Calculated properties

Compound & Symmetry & Case & Theory & Result \\
\hline
alpha-argentic fluoride & #61 & 2D slab, 2 ML & PBE+D3(BJ) & mean NN distance 2.085 Å; distance between the outermost atomic planes 4.553 Å; mean interlayer distance 3.059 Å \\
common salt (110) & - & 9.9 Å thin film & DFT-PBEsol & mean NN distance 2.735 Å; extent of the slab's atomic coordinates along the surface normal 7.945 Å; minimum interatomic distance 2.689 Å \\
trigonal InGaAlP$_3$ (11$\bar{2}$0) & #156 & 7.9 Å thin film & DFT-PBEsol & mean NN distance 2.366 Å; extent of the slab's atomic coordinates along the surface normal 6.771 Å; minimum interatomic distance 2.312 Å \\
hexagonal indium(II) telluride & #194 & 2D slab, thickness 1 layer & PBE+D3(BJ) & mean NN distance 2.816 Å; distance between the outermost atomic planes 5.594 Å; lattice constant a 4.296 Å \\
monoclinic RhCoPt$_2$ (010) & #12 & 5.4 Å thin film & DFT-PBEsol & mean NN distance 2.514 Å; extent of the slab's atomic coordinates along the surface normal 3.925 Å; minimum interatomic distance 2.439 Å \\
4H(b)-tantalum(IV) selenide & - & 2D slab, thickness 1 layer & PBE+D3(BJ) & mean NN distance 2.600 Å; distance between the outermost atomic planes 3.334 Å; lattice constant a 3.456 Å \\
InGaS2 & Pmn21 & (100) surface, 7.5 Å film & DFT-PBEsol & mean NN distance 2.334 Å; extent of the slab's atomic coordinates along the surface normal 6.187 Å; minimum interatomic distance 2.224 Å \\
orthorhombic W$_2$MoGe$_2$Si$_4$ (010) & #44 & 19.6 Å thin film & DFT-PBE & mean NN distance 2.603 Å; extent of the slab's atomic coordinates along the surface normal 18.21 Å; minimum interatomic distance 2.525 Å \\
WMoC2 & P-3m1 & (10-10) surface, 5.1 Å film & DFT-PBE & mean NN distance 2.110 Å; extent of the slab's atomic coordinates along the surface normal 3.763 Å; minimum interatomic distance 2.097 Å \\
rhombohedral carbon & #166 & 2D slab, thickness 1 layer & rev-vdW-DF2 & mean NN distance 1.423 Å; distance between the outermost atomic planes 0.000 Å; lattice constant a 2.465 Å \\
Sb2SSeTe & R3m, rhombohedral & 2D sheet, N = 3 layers & PBE+D3(BJ) & mean NN distance 2.824 Å; distance between the outermost atomic planes 25.97 Å; mean interlayer distance 9.469 Å \\
monoclinic ZnCd$_2$Hg$_3$S$_3$Te$_3$ (010) & #8 & 19.5 Å thin film & DFT (r2SCAN) & mean NN distance 2.527 Å; extent of the slab's atomic coordinates along the surface normal 18.11 Å; minimum interatomic distance 2.323 Å \\